Simulation summary

At the r2SCAN level, an unsupported 0.64-nm-thick nanosheet with (111) faces, made of cubic TaC in Fm-3m (5 atomic planes, top and bottom surfaces terminated by tantalum) shows a relaxed interlayer spacing d_1,2 (layers numbered from the top) of 1.095 Å, a relaxed interlayer spacing d_2,3 (layers numbered from the top) of 1.339 Å and a relaxed interlayer spacing d_3,4 (layers numbered from the top) of 1.339 Å.
According to r2SCAN, an unsupported 1.26-nm-thick nanosheet with (100) faces, made of orthorhombic Cu3Al in Pmmn (6-layer slab, cell setting with a shorter than b) has a relaxed interlayer spacing d_1,2 (layers numbered from the top) of 2.111 Å, a relaxed interlayer spacing d_2,3 (layers numbered from the top) of 2.096 Å and a relaxed interlayer spacing d_3,4 (layers numbered from the top) of 2.098 Å.